First-principles data

According to DFT-r2SCAN, Ti5In2N3 (R-3m, No. 166) has a magnetic moment of 0.00 Bohr magnetons per atom.
At the DFT-r2SCAN level, CsCd4As3 (P4/mmm) shows a magnetic moment of 0.00 Bohr magnetons per atom.
At the vdW-DF3-opt2 level, La5N4Cl (C2/m) shows a magnetic moment of 0.00 Bohr magnetons per atom.
At the DFT-r2SCAN level, AuCo2Dy5 (I4/mcm, No. 140) (remark: 4f moments left out) shows a magnetic moment of 0.00 Bohr magnetons per atom.
At the DFT-r2SCAN level, Pd14AlSi (P4/mmm) shows a magnetic moment of 0.00 Bohr magnetons per atom.
According to DFT-HSE06, AlHg2CuTe4 (I-42m, No. 121) has a magnetic moment of 0.00 Bohr magnetons per atom.
According to DFT-PBEsol, PdBaSi (P213, No. 198) has a magnetic moment of 0.00 Bohr magnetons per atom.
At the DFT-r2SCAN level, Rh3YAs2 (C2/m, No. 12) shows a magnetic moment of 0.00 Bohr magnetons per atom.
According to r²SCANh, majindeite (Mo3Mg2O8) has a magnetic moment of 0.00 Bohr magnetons per atom.
At the r²SCAN+U level, YbCrO3 (Pnma) shows a magnetic moment of 0.00 Bohr magnetons per atom.
According to DFT-r2SCAN, Al3Ti2Hf3 (R-3m, No. 166) has a magnetic moment of 0.00 Bohr magnetons per atom.
At the r²SCAN+rVV10 level, SnZr2Y (Fm-3m, No. 225) (remark: the magnetic order is undecided) shows a magnetic moment of 0.22 Bohr magnetons per atom.
At the DFT-PBEsol level, Zr3AlO (Pm-3m) shows a magnetic moment of 0.00 Bohr magnetons per atom.
At the DFT-r2SCAN level, V3CP (Cmcm) shows a magnetic moment of 0.00 Bohr magnetons per atom.
At the DFT-HSE06 level, AgNdOS (P4/nmm, No. 129) (remark: 4f moments left out) shows a magnetic moment of 0.00 Bohr magnetons per atom.
At the DFT-r2SCAN level, PbCdY (P-62m, No. 189) shows a magnetic moment of 0.00 Bohr magnetons per atom.